Computed values

Mg4Pd5Al (P4/mmm) / DFT-r2SCAN / calculated E_g 0.00 eV
γ-MnP4 / DFT-HSE06 / calculated E_g 1.72 eV [expt.: MnP4 (monoclinic 8-layer (8L), C2/c): band gap 0.28 eV (single crystal, thermal gap, twice the resistivity activation energy, resistivity vs temperature)]
C15H16ClN3O4 (P-1) / DFT-HSE06 / calculated E_g 3.58 eV
Th3Au4 (R-3) / DFT-r2SCAN / calculated E_g 0.00 eV
C16H12Br2CuN4 (P-1) / DFT-HSE06 / calculated E_g 2.80 eV
BaMgPdAg (R3m) / DFT-r2SCAN / calculated E_g 0.00 eV
Pb2(CN2)Br2 (C2/m) / r²SCAN+rVV10 / calculated E_g 2.67 eV
Ta5NbRu4 (C2/m) / DFT-r2SCAN / calculated E_g 0.00 eV
Mn(N2H4)(SO4) (Pccn) / DFT-HSE06 / calculated E_g 5.26 eV
Cr3Ta8O24 (Imm2) / DFT-HSE06 / calculated E_g 0.00 eV
C6H15Cl3N3Sc (P2_1/m) / DFT-HSE06 / calculated E_g 6.02 eV
ZrPt7 (I4/mmm) / DFT-r2SCAN / calculated E_g 0.00 eV
Ra3Tc2O9 (R-3m) / DFT-r2SCAN / calculated E_g 0.00 eV
ZrTa5C6 (C2/m) / DFT-r2SCAN / calculated E_g 0.00 eV
BaAgP (P63/mmc) / DFT-HSE06 / calculated E_g 0.75 eV
Y5PtGa2 (Pbam) / DFT-r2SCAN / calculated E_g 0.00 eV